{"compound": "gaseous Mo(SiMe3)F5", "system": "name: pentafluoro(trimethylsilyl)molybdenum", "method": "ωB97X-D3(BJ)", "remark": "the neutral has a lower form", "largest F-Mo-Si angle [degrees]": 126}
{"compound": "amorphous oxide of In and Ga in the atomic ratio 3:1", "system": "O atom (bonded to 4 In; 3.26 Å from the defect) (the higher in coupling of 2 such) at interstitial H (charge -1; as H on metal; nearest metals In at 1.8 Å, In at 1.9 Å, Ga at 2.8 Å, Ga at 3.0 Å and Ga at 3.7 Å)", "method": "LAK on r²SCAN geometries", "remark": "such values missed their lab check; a learned potential made the glass; usually not the lowest form at this charge", "quadrupole coupling C_Q of ¹⁷O [MHz]": 2.13}